Simulation summary

| crystal | space group | system | method | net atomic charge of Be from Bader analysis, defect charge state -2 [e] |
|---|---|---|---|---|
| ordered PbZr0.5Ti0.5O3 | No. 160 | beryllium-on-zirconium substitution | DFT-r2SCAN | 1.75 |